First-principles data

* ordered Ge₀.₁₂₅Si₀.₈₇₅ in Pm, uniaxial strain ε = -2.4% along [001]: PET-MAD-S 1.6 (machine-learned potential) energy relative to the unstrained cell 5.322 meV/atom, uniaxial stress, positive in tension -3.496 GPa
* rock-salt PbSe in Fm3̄m, uniaxial strain ∥ [110]: +3%, transverse dimensions constant: GFN1-xTB (tight binding) energy relative to the unstrained cell 11.47 meV/atom, uniaxial stress, positive in tension 4.597 GPa
* Ge2SSe in Pmc21, +3% biaxial strain in the (001) plane, other dimensions held: DFT (LDA) energy relative to the unstrained cell 13.41 meV/atom, mean in-plane stress, positive in tension 3.147 GPa
* TaCuS₂ in P6₃mc, -3% equibiaxial strain in (0001): PET-OMAD-S (machine-learned potential) energy relative to the unstrained cell 17.20 meV/atom, mean in-plane stress, positive in tension -5.869 GPa
* Ba₃AlAs₃ in Cmce, +3% equibiaxial strain in (001): DFT-PBEsol (remark: doubtful) energy relative to the unstrained cell 13.82 meV/atom
* ordered Hf₀.₂Zr₀.₄Ti₀.₄N in I4/mmm, +1.2% equibiaxial strain in (110): SevenNet-0 (machine-learned potential) energy relative to the unstrained cell 5.477 meV/atom, mean in-plane stress, positive in tension 6.281 GPa
* Zn₃SeTe₂ in P3m1, +2% (0001) biaxial strain, out-of-plane dimension fixed: Stillinger-Weber (force field) energy relative to the unstrained cell 9.776 meV/atom, mean in-plane stress, positive in tension 2.754 GPa
* ordered Hg₀.₅Zn₀.₅Se in P3m1, +2% (0001) biaxial strain, out-of-plane dimension fixed: DFT-PBE energy relative to the unstrained cell 6.033 meV/atom, mean in-plane stress, positive in tension 1.957 GPa
* Si₉C in Imm2, [001], [010] shear strain component = +4.5%: SevenNet-l3i5 (machine-learned potential) energy relative to the unstrained cell 6.925 meV/atom, shear stress 2.676 GPa
* AgAlMo₂O₈ in P2, -1.5% equibiaxial strain in (001): MACE-MPA-0 (machine-learned potential) energy relative to the unstrained cell 2.788 meV/atom, mean in-plane stress, positive in tension -2.626 GPa
* ordered Ga₀.₅Al₀.₅Sb in Pmc2₁, [100], [010] shear strain component = +5.4%: DFT-PBE energy relative to the unstrained cell 8.092 meV/atom, shear stress 1.585 GPa
* InCrO3 in R3c, -2% biaxial strain in the (10-10) plane: MACE-MPA-0 (machine-learned potential) energy relative to the unstrained cell 7.883 meV/atom, mean in-plane stress, positive in tension -5.541 GPa